crystal  system  theory  remark  result
amorphous InGaZnO4 (cooled at 3 K/ps)  Zn atom (bonded to 3 O and 1 H; to 4 O without the defect; 1.72 Å from the defect) at an O vacancy holding one H (charge +1; as H on metal; the missing O was bonded to 2 Ga and 1 Zn; nearest metals Ga at 1.7 Å, Zn at 1.8 Å, Ga at 2.1 Å, Zn at 3.6 Å and In at 3.6 Å)  r2SCAN meta-GGA  not checked against measurements; a learned potential made the glass; includes a lasting rearrangement of the glass; without the cell's charged background, about 0.2 eV higher per unit of positive charge; with the core hole its sign may differ  initial-state Zn 1s binding-energy shift (relative to its element's mean in the defect-free film) 0.40 eV; initial-state Zn 1s binding-energy shift (relative to the same atom without the defect) 0.82 eV
amorphous In-Ga-Zn-O (In:Ga:Zn = 1:3:6)  Zn atom (with a share of the trapped electrons; neighbours O at 1.98, 2.04 and 2.08 Å; nearest metal Zn at 2.71 Å; 1.64 Å from the defect) at an O vacancy (charge 0; the missing O was bonded to 1 In and 2 Zn; nearest metals Zn at 1.6 Å, Zn at 1.7 Å, In at 1.9 Å, Zn at 3.0 Å and Zn at 3.0 Å)  r2SCAN meta-GGA  not checked against measurements; a learned potential made the glass; with the core hole its sign may differ  initial-state Zn 1s binding-energy shift (relative to its element's mean in the defect-free film) 1.08 eV; initial-state Zn 1s binding-energy shift (relative to the same atom without the defect) 1.22 eV
amorphous In-Zn-O with In:Zn = 1:5  Zn atom (bonded to 4 O; 2.69 Å from the defect) (the lower in shift of 2 such) at interstitial H (charge -1; as H on metal; nearest metals Zn at 1.6 Å, Zn at 1.7 Å, Zn at 2.7 Å, Zn at 2.7 Å and Zn at 2.8 Å)  r2SCAN meta-GGA  not checked against measurements; a learned potential made the glass; usually not the lowest form at this charge; without the cell's charged background, about 0.2 eV higher per unit of positive charge; with the core hole its sign may differ  initial-state Zn 1s binding-energy shift (relative to its element's mean in the defect-free film) -0.20 eV; initial-state Zn 1s binding-energy shift (relative to the same atom without the defect) -0.11 eV
amorphous In-Ga-Zn oxide (In:Ga:Zn = 1:1:4)  Zn atom (bonded to 4 O; 3.42 Å from the defect) at an O vacancy holding one H (charge +1; as H on metal; the missing O was bonded to 1 In, 1 Ga and 2 Zn; nearest metals Ga at 1.9 Å, Zn at 2.0 Å, In at 2.5 Å, Zn at 2.6 Å and Zn at 3.3 Å)  r2SCAN meta-GGA  not checked against measurements; a learned potential made the glass; without the cell's charged background, about 0.2 eV higher per unit of positive charge; with the core hole its sign may differ  initial-state Zn 1s binding-energy shift (relative to its element's mean in the defect-free film) 0.23 eV; initial-state Zn 1s binding-energy shift (relative to the same atom without the defect) 0.09 eV
amorphous Ga-Zn-O with Ga:Zn = 1:5  Zn atom (bonded to 4 O; 3.28 Å from the defect) at an O vacancy holding one H (charge +1; as H on metal; the missing O was bonded to 2 Ga and 1 Zn; nearest metals Ga at 1.7 Å, Zn at 1.8 Å, Ga at 3.0 Å, Zn at 3.5 Å and Zn at 3.5 Å)  r2SCAN meta-GGA  not checked against measurements; a learned potential made the glass; includes a lasting rearrangement of the glass; without the cell's charged background, about 0.2 eV higher per unit of positive charge; with the core hole its sign may differ  initial-state Zn 1s binding-energy shift (relative to its element's mean in the defect-free film) -0.16 eV; initial-state Zn 1s binding-energy shift (relative to the same atom without the defect) -0.17 eV
amorphous In-Ga-Zn oxide (In:Ga:Zn = 1:1:2)  Zn atom (bonded to 5 O; 3.35 Å from the defect) at an O vacancy holding one H (charge +1; as H on metal; the missing O was bonded to 2 Ga and 1 Zn; nearest metals Ga at 1.8 Å, Ga at 2.1 Å, Ga at 3.2 Å, Zn at 3.4 Å and Zn at 3.4 Å)  r2SCAN meta-GGA  not checked against measurements; a learned potential made the glass; includes a lasting rearrangement of the glass; without the cell's charged background, about 0.2 eV higher per unit of positive charge; with the core hole its sign may differ  initial-state Zn 1s binding-energy shift (relative to its element's mean in the defect-free film) -0.17 eV; initial-state Zn 1s binding-energy shift (relative to the same atom without the defect) 0.06 eV
amorphous In-Ga-Zn-O (In:Ga:Zn = 1:3:2)  Zn atom (bonded to 4 O; 2.49 Å from the defect) at interstitial H (charge +1; as a hydroxyl; nearest metals Zn at 2.2 Å, Zn at 2.4 Å, Ga at 2.4 Å, Zn at 2.5 Å and Zn at 2.5 Å)  r2SCAN meta-GGA  not checked against measurements; a learned potential made the glass; without the cell's charged background, about 0.2 eV higher per unit of positive charge; with the core hole its sign may differ  initial-state Zn 1s binding-energy shift (relative to its element's mean in the defect-free film) 0.29 eV; initial-state Zn 1s binding-energy shift (relative to the same atom without the defect) 0.17 eV
amorphous In-Zn oxide (In:Zn = 1:3)  Zn atom (neighbours O at 1.89, 1.98, 2.00 and 2.03 Å; nearest metal Zn at 2.61 Å), defect-free, quenched sample 2  r2SCAN meta-GGA  not checked against measurements; a learned potential made the glass  initial-state Zn 1s binding-energy shift (relative to its element's mean in the defect-free film) 0.09 eV
amorphous In-Ga-Zn-O (In:Ga:Zn = 5:1:6)  Zn atom (bonded to 5 O; to 4 O without the defect; 3.64 Å from the defect) at an O vacancy (charge +2; the missing O was bonded to 1 In and 3 Zn; nearest metals Zn at 2.0 Å, In at 2.3 Å, Zn at 2.4 Å, Zn at 2.5 Å and In at 3.6 Å)  r2SCAN meta-GGA  not checked against measurements; a learned potential made the glass; without the cell's charged background, about 0.2 eV higher per unit of positive charge; with the core hole its sign may differ  initial-state Zn 1s binding-energy shift (relative to its element's mean in the defect-free film) 0.06 eV; initial-state Zn 1s binding-energy shift (relative to the same atom without the defect) 0.06 eV
amorphous In-Ga-Zn oxide (In:Ga:Zn = 3:1:2)  Zn atom (bonded to 5 O; 3.30 Å from the defect) at interstitial H (charge -1; as H on metal; nearest metals Ga at 1.6 Å, In at 2.2 Å, Zn at 3.2 Å, Zn at 3.3 Å and Zn at 3.3 Å)  r2SCAN meta-GGA  not checked against measurements; a learned potential made the glass; usually not the lowest form at this charge; without the cell's charged background, about 0.2 eV higher per unit of positive charge; with the core hole its sign may differ  initial-state Zn 1s binding-energy shift (relative to its element's mean in the defect-free film) -0.15 eV; initial-state Zn 1s binding-energy shift (relative to the same atom without the defect) -0.08 eV
amorphous In-Ga-Zn oxide (In:Ga:Zn = 2:1:1)  Zn atom (bonded to 3 O; to 4 O without the defect; 2.49 Å from the defect) at an O vacancy holding one H (charge +1; as H on metal; the missing O was bonded to 2 In and 2 Zn; nearest metals Zn at 2.0 Å, In at 2.2 Å, In at 2.2 Å, Zn at 2.5 Å and Zn at 3.5 Å)  r2SCAN meta-GGA  not checked against measurements; a learned potential made the glass; without the cell's charged background, about 0.2 eV higher per unit of positive charge; with the core hole its sign may differ  initial-state Zn 1s binding-energy shift (relative to its element's mean in the defect-free film) 1.19 eV; initial-state Zn 1s binding-energy shift (relative to the same atom without the defect) 1.00 eV